[SOGGA] Ag₈Au₃Cu (C2/m) (remark: doubtful: the cell and its end members may not have kept one structure): ΔH_mix relative to AuAg₂ (Immm) and CuAg₂ (Immm) = 6.305 meV per atom
[r2SCAN] Ag₄AuCu (C2/m) (remark: doubtful: the cell and its end members may not have kept one structure): ΔH_mix relative to AuAg₂ (Immm) and CuAg₂ (Immm) = 14.72 meV per atom